Calculated properties

DFT-r2SCAN run on SiGe3 (space group Cmcm) finished: calculated Eg = 0.58 eV
DFT-PBE run on tin germanide SnGe5 (space group C2/m, No. 12), (001) face, 10.7 Å film, hydrogen-capped finished: excess energy per unit surface area vs. the bulk and free H2 molecules = 0.532 J/m²
WC run on Te3Se5 (space group Pm-3m) (remark: doubtful: it includes the strain energy of another functional's geometry) finished: enthalpy of mixing ΔH_mix with respect to pure Pm-3m tellurium and Pm-3m selenium = -4.293 meV per atom
DFT-PBEsol run on zirconium titanium vanadium nitride ZrTiVN3 (space group P3m1, No. 156), (11-20) face, 6.1 Å film finished: surface energy = 2.56 J/m²